Computed values

Within PBE+D4, BiIn in P4/nmm, #129 (remark: doubtful) is found to have a DOS near E_F (about ±0.2 eV) of 0.277 states/eV per atom.
An atomically thin sheet of monoclinic MoTe2 (2-layer) was studied in DFT-LDA (remark: doubtful: the average over energy may be far from the value at the Fermi level itself, and can even change the other way), where its DOS near E_F (about ±0.2 eV) equals 0.272 states/eV per atom.
Within DFT (PBE), Nb in Im-3m, #229 is found to have a DOS near E_F (about ±0.2 eV) of 1.542 states/eV per atom and a mean magnitude of the group velocity on the Fermi surface of 5.521 10⁵ m/s.
Within DFT (PBEsol), the (10-10) surface of CdMnTe2 in P-3m1 (11.0 Å film) (remark: not the ground state) is found to have a DOS near E_F (about ±0.2 eV) of 0.295 states/eV per atom, a spin polarization P close to the Fermi level of 1.38 % and a largest single-site spin moment (m_max) of 4.356 μ_B.
Within DFT (r2SCAN), RhRu2 in C2/c, #15 is found to have a DOS near E_F (about ±0.2 eV) of 0.804 states/eV per atom.
The (001) surface plane of tetragonal Si2W in I4/mmm, #139 (slab thickness = 11.7 Å) was studied in DFT-LDA, where its DOS near E_F (about ±0.2 eV) equals 0.531 states/eV per atom.
The (110) surface plane of MoSiZr in Fmmm, #69 (slab thickness = 8.8 Å) was studied in DFT (PBE), where its DOS near E_F (about ±0.2 eV) equals 0.942 states/eV per atom.
The (110) surface plane of B2 RuSc (slab thickness = 4.5 Å) was studied in DFT (PBE), where its DOS near E_F (about ±0.2 eV) equals 1.647 states/eV per atom.
Within DFT-LDA, the (110) surface plane of Fe3MnNiPt in P4mm, #99 (slab thickness = 3.6 Å) is found to have a DOS near E_F (about ±0.2 eV) of 1.216 states/eV per atom, a spin polarization P close to the Fermi level of -60.43 % and a largest single-site spin moment (m_max) of 3.669 μ_B.
Within DFT (r2SCAN), the (110) surface plane of AuGaLi in F-43m, #216 (slab thickness = 6.4 Å) (remark: doubtful) is found to have a DOS near E_F (about ±0.2 eV) of 0.329 states/eV per atom.
Within DFT-LDA, the (001) surface plane of AuCuSn in I4/mmm, #139 (slab thickness = 12.8 Å) (remark: doubtful) is found to have a DOS near E_F (about ±0.2 eV) of 0.415 states/eV per atom.
The (001) surface plane of FeB-type HfSi (slab thickness = 10.4 Å) was studied in DFT-LDA, where its DOS near E_F (about ±0.2 eV) equals 0.626 states/eV per atom.
The (101) surface plane of tetragonal Pt2Si (slab thickness = 9.8 Å) was studied in rev-vdW-DF2, where its DOS near E_F (about ±0.2 eV) equals 0.296 states/eV per atom.
Within PBE+D3(BJ), TiSnS4 in C2/m is found to have a DOS near E_F (about ±0.2 eV) of 0.168 states/eV per atom.
Within DFT-LDA, the (11-20) surface of NbTaC in P3m1 (4.7 Å film) is found to have a DOS near E_F (about ±0.2 eV) of 0.852 states/eV per atom.
Within DFT (PBEsol), the (110) surface plane of AlMoTi2 in Fm-3m, #225 (slab thickness = 4.4 Å) is found to have a DOS near E_F (about ±0.2 eV) of 1.574 states/eV per atom.